Calculated properties

According to ωB97M(2)//PBE0-D3(BJ), the gas-phase reaction Sn(tBu)(NMe2)3 + H2O → Sn(NMe2)3(OH) + isobutane (remark: not checked against measurements) has a ΔH_rxn at 298 K of -52.3 kJ mol⁻¹.
At the CCSD(T)//PBE0-D3(BJ) level, the gas-phase reaction Sr(OiPr)2 → Sr(OH)(OiPr) + propene (remark: not checked against measurements) shows a ΔH_rxn at 298 K of 60.3 kJ mol⁻¹.
According to PBE0-D3(BJ)//ωB97X-D3(BJ), the gas-phase ligand exchange MoBr4 + AlH(CH3)2 → MoHBr3 + Al(CH3)2Br (remark: not checked against measurements) has a Δ_rH(298 K) of -51.2 kJ mol⁻¹.
According to CCSD(T)//PBE0-D3(BJ), the gas-phase reaction AsBr3 + NH3 → AsBr2(NH2) + HBr (remark: not checked against measurements) has a ΔH_rxn at 298 K of 43.3 kJ mol⁻¹.